Computed values

Pb6SnGeI16, sheet / PBEsol / E_form -0.78 eV/atom
Si2GeN4 (space group P21/m) / PBEsol (remark: doubtful) / E_form -0.90 eV/atom
InBP2 (space group R3m) / LDA / E_form 0.13 eV/atom
HfZr2N3 (space group I4/mmm) / PBE (remark: doubtful: it includes the strain energy of another functional's geometry) / E_form -1.94 eV/atom
In2Ga4P2SbAs3 (space group P1) / PET-OMAD-S (machine-learned potential) / E_form -0.25 eV/atom
ZrPI (space group #156), sheet, 1 layer / PET-OMat-S+D3(BJ) (machine-learned potential) / E_form -0.82 eV/atom
ordered Zr₀.₂₅Ti₀.₇₅B₂ (space group #191) / PBEsol / E_form -1.09 eV/atom
ordered Mg₀.₄Zn₀.₆O (space group #8) / MACE-MPA-0 (machine-learned potential) / E_form -2.05 eV/atom